Q: What does LDA give for Al2Ga2PSb3 in Amm2, No. 38?
A: The mixing energy relative to Ga4PSb3 and Al4PSb3 in the Amm2 structure is 5.717 meV/atom.